| Crystal | Space group | Method | Remark | Formation energy per atom [eV per atom] |
|---|---|---|---|---|
| Al6PSb5 | Pmmm | WC | doubtful: it includes the strain energy of another functional's geometry | 0.15 |
| Rh7Zn | Fm-3m | r2SCAN meta-GGA | - | -0.10 |